Within transition-state theory on ωB97M-V//r2SCAN+rVV10, tricarbonyl(2,3-dimethylbutadiene)ruthenium adsorbed on a full inhibitor layer of (dimethylamino)trimethylsilane (bound by SiMe3(NMe2) + H* → SiC3H9* + C2H7N; 2.8 per nm²), less one molecule per cell, on amorphous SiO2 with 4.1 OH per nm² (1.45 nm² cell, gas at 10 Pa) (remark: not checked against measurements; one patch of a glass that a learned potential made; the slab has a lower form; with estimated vibrations) is found to have a common logarithm of the fraction of sites occupied by the intact molecule at equilibrium at 250 °C, disregarding reactions of -8.4. Within rev-vdW-DF2//r2SCAN+rVV10, the removal of one surface atom as SiF2(g) on Si(111)-H surface (one H on each top Si atom) at an adsorbed HF coverage of 3.5 per nm² (in-plane supercell area: 1.15 nm2) (remark: not checked against measurements; a rebuilt layer, which a real surface needn't reach; an upper bound) is found to have an energy cost of removal at the easiest site found, with any ligands abstracted from the surface of 2.00 eV. Within r2SCAN + dilute-defect thermodynamics, Va_{Ca} in CaSi in Cmcm, No. 63 (remark: this method missed its lab check on diffusion in compounds; uses lower magnetic states in which it wasn't relaxed) is found to have an effective formation energy at 300 °C in the stoichiometric crystal of 1.41 eV, an effective formation energy at 300 °C with 0.2 at.% excess Ca of 2.81 eV and an effective formation energy at 300 °C with 0.2 at.% excess Si of 0.24 eV. the gas-phase reaction AlH2(iPr) → AlH2 + iPr was studied in a collision-limit estimate on r2SCAN-D4//PBE0-D3(BJ) (remark: not checked against measurements), where its upper-limit estimate of log10(k_∞ / s⁻¹) at T = 200 °C equals -10.7, its upper-limit estimate of log10(k_∞ / s⁻¹) at T = 300 °C equals -5.6 and its upper-limit estimate of log10(k_∞ / s⁻¹) at T = 400 °C equals -2.1. Within scalar-relativistic r2SCAN, the isolated neutral N–S diatomic system (lowest state identified, spin-unrestricted SCF) is found to have a N↑ − N↓ at 0.8 Å separation of 1, a N↑ − N↓ at 0.9 Å separation of 1, a N↑ − N↓ at 1 Å separation of 1, a N↑ − N↓ at 1.1 Å separation of 1, a N↑ − N↓ at 1.2 Å separation of 1 and a N↑ − N↓ at 1.3 Å separation of 1. the gas-phase reaction BiMe2(OiPr) → BiMe2 + OiPr was studied in a collision-limit estimate on r2SCAN-D4//PBE0-D3(BJ) (remark: not checked against measurements), where its upper-limit estimate of log10(k_∞ / s⁻¹) at T = 200 °C equals -7.8, its upper-limit estimate of log10(k_∞ / s⁻¹) at T = 300 °C equals -3.1 and its upper-limit estimate of log10(k_∞ / s⁻¹) at T = 400 °C equals 0.2. MnP-type PdSi(010) with 8.0 O atoms per nm², deposited at random and annealed (mean of 2 samples, 137 Å² surface cell) was studied in DFT-r2SCAN (remark: not checked against measurements), where its k∥-conserving fraction of electron reflection equals 0.38 and its R_inter (fraction of electrons reflected into another band) equals 0.62. An In atom (bonded to 5 O; 3.76 Å from the defect) at an O vacancy holding one H (charge +1; as H on metal; the missing O was bonded to 1 In and 2 Zn; nearest metals Zn at 1.8 Å, In at 2.0 Å, Zn at 2.8 Å, Zn at 2.9 Å and Zn at 3.0 Å) in amorphous oxide with a metal composition of In:Ga:Zn = 1:1:2 was studied in HSE06 on r2SCAN geometries (remark: such values missed their lab check, which had only other elements; a learned potential made the glass), where its quadrupole coupling constant C_Q of ¹¹⁵In equals 303 MHz. Interstitial H in 3C-SiC in F-43m was studied in DFT-HSE06, where its (+/−) defect level above the top of the valence band equals 1.75 eV and its (+/−) defect level below the bottom of the conduction band equals 0.47 eV. In₂S₃ (monolayer, structure type α-In₂Se₃) (at -4% biaxial strain, uniform polarization reversal at fixed lattice, starting with the fourfold metal below and sixfold above, s is the path length over all atoms) was studied in r2SCAN+rVV10 (remark: not checked against measurements), where its height of the middle anion above the metals' mean at s = 0.29 Å equals 0.34 Å, its height of the middle anion above the metals' mean at s = 0.66 Å equals 0.31 Å, its height of the middle anion above the metals' mean at s = 0.89 Å equals 0.29 Å, its height of the middle anion above the metals' mean at s = 1.19 Å equals 0.23 Å, its height of the middle anion above the metals' mean at s = 1.49 Å equals 0.17 Å and its height of the middle anion above the metals' mean at s = 1.8 Å equals 0.10 Å. Within r2SCAN+rVV10, HfCl4 adsorbed on zinc-blende ZnS(110), with one H2S for each top Zn, a third of them split into SH and H (not dissociated, surface concentration 0.82E14 cm-2) (remark: at best metastable, as a reacted form is lower in r2SCAN+rVV10) is found to have a slab deformation energy of 0.16 eV, an adsorbate contribution to the deformation energy of 0.45 eV, an interaction energy of the deformed adsorbate and surface of -1.56 eV, a non-local van der Waals contribution to the adsorption energy of -0.37 eV, a change in vibrational zero-point energy (ZPE) due to adsorption of 0.01 eV and an ω_max of the adsorbate (harmonic) of 376 1/cm. An In atom (bonded to 5 O at 2.14 to 2.28 Å) in amorphous oxide with a metal composition of In:Ga:Zn = 2:1:3 (quenched sample no. 1, free of defects) was studied in DFT-r2SCAN (remark: such values missed their lab check, which had only other elements; a learned potential made the glass), where its quadrupole coupling constant C_Q of ¹¹⁵In equals 223 MHz and its EFG asymmetry parameter η equals 0.43.